Simulation summary

Calculations on CoFe (space group R-3m) with GGA-PBE yield a ρ × λ parallel to the c axis of 7.597 10⁻¹⁶ Ω m².